Calculated properties

SnWO5 (Cm, #8), biaxially strained by +0.75% in the (001) plane by PBEsol → electron band mass 1.63 mₑ
HgBr (I4/mmm), +3.38% shear strain between [110] and [001] by r2SCAN+D3(BJ) → electron band mass 0.35 mₑ
thortveitite-type In2Ge2O7 (C2/m), +2% uniaxial strain along [010], other dimensions held by PBEsol → electron band mass 0.23 mₑ
AlH3 (R-3c), -1.6% biaxial strain in the (0001) plane by r2SCAN → electron band mass 0.34 mₑ
ordered In0.5Ga1.5O3 (Cm, #8), biaxially strained by +1.5% in the (010) plane by PBE → electron band mass 0.19 mₑ
Sr2TiSnO6 (I4/m), on the lattice of Sr2ZrSnO6 by r2SCAN → electron band mass 0.52 mₑ
ordered Ta1.5Nb0.5O5 (Pm, #6), -3.6% (001) biaxial strain, out-of-plane dimension fixed by PBEsol → electron band mass 0.67 mₑ
Al4Sb3Bi (Cm) by PBEsol → electron band mass 0.15 mₑ
SeS2 (C2) by PBE+D3(BJ) (remark: doubtful) → electron band mass 0.84 mₑ
ordered In0.75Al0.25N (Cm, #8), biaxially strained by -1.5% in the (001) plane by TPSS (remark: doubtful: the gap is so narrow that the bands may be inverted) → electron band mass 0.05 mₑ
InScN2 (P3m1) by LDA → electron band mass 0.20 mₑ
NbVO5 (Cm, #8), biaxially strained by -3.6% in the (001) plane by RPBE → electron band mass 1.93 mₑ
ordered W0.5Mo0.5SeTe (P3m1, #156), [11-20] axis strained uniaxially by +0.75% by rev-vdW-DF2 (remark: doubtful) → electron band mass 0.56 mₑ
Ba4Zr3TiO12 (P4/mmm) by PBEsol → electron band mass 0.70 mₑ
γ-Si3N4 (Fd-3m, #227), biaxially strained by +1.6% in the (110) plane by r2SCAN+D3(BJ) → electron band mass 0.38 mₑ [expt.: Si3N4 (amorphous): electron mass 0.5 m_e (film, approximate value)]
SnHfSi2O8 (Pmmm) by PBEsol → electron band mass 0.45 mₑ
GeSi5 (P2/m), at 2 GPa by PBEsol (remark: doubtful) → electron band mass 0.26 mₑ
Ta2O5 (Cm), +3% shear strain between [010] and [001] by r2SCAN → electron band mass 2.41 mₑ
ordered Sr0.5Ca0.5O (P-6m2, #187) by PBEsol → electron band mass 0.74 mₑ
2H-WS2 (P63/mmc, #194), [11-20] axis strained uniaxially by -2.25% by LDA (remark: doubtful) → electron band mass 0.45 mₑ
ordered Sc0.75Al0.25N (Cmmm, #65) by PW91 (remark: doubtful) → electron band mass 0.23 mₑ
ordered W0.75Mo0.25S2 (Pmm2, #25) by rev-vdW-DF2 (remark: doubtful) → electron band mass 0.61 mₑ
Be4I5Br3 (P1), at 0.5 GPa by LDA → electron band mass 0.44 mₑ
ordered LiTa0.5Nb0.5O3 (P4/m, #83), at a pressure of 5 GPa by MS2 → electron band mass 0.47 mₑ